DFT results

r²SCAN + spin-orbit coupling gives SrGeI$_{4}$ (space group C2/m, monoclinic) a valence spin splitting of 0.00 meV, a valence spin splitting coefficient α of 0.00 eV Å, a conduction spin splitting of 0.00 meV and a conduction spin splitting coefficient α of 0.00 eV Å.
r²SCAN + spin-orbit coupling predicts that BiAuCl6 (space group P-1) has a valence spin splitting of 0.00 meV, a valence spin splitting coefficient α of 0.00 eV Å, a conduction spin splitting of 0.00 meV and a conduction spin splitting coefficient α of 0.00 eV Å.
r²SCAN + spin-orbit coupling gives NaInI$_{4}$ (space group P2$_{1}$/c, monoclinic) a valence spin splitting of 0.00 meV, a valence spin splitting coefficient α of 0.00 eV Å, a conduction spin splitting of 0.00 meV and a conduction spin splitting coefficient α of 0.00 eV Å.
r²SCAN + spin-orbit coupling predicts that RbCaScF6 (space group Imma) has a valence spin splitting of 0.00 meV, a valence spin splitting coefficient α of 0.00 eV Å, a conduction spin splitting of 0.00 meV and a conduction spin splitting coefficient α of 0.00 eV Å.